Calculated properties

At the PBE0 level, Cl on O's site next to a vacancy of Zr in monoclinic ZrO2 [P21/c] (remark: Cl_O–v_Zr can rearrange into a lower defect; v_Zr can rearrange into a lower defect) shows an E_b ((Cl_O-V_Zr) (q = -3) formed from Cl_O (q = +1) + V_Zr (q = -4), energy cost of separating the pair) of 3.15 eV. At the PBE0 level, a nearest-neighbor Al_Ge–N_O pair in rutile GeO2 (remark: Al_Ge–N_O(+4) may not be converged; the host may rearrange around N_O(+4)) shows an E_b ((Al_Ge-N_O) (q = +4) formed from Al_Ge (q = 0) + N_O (q = +4), energy cost of separating the pair) of 3.30 eV.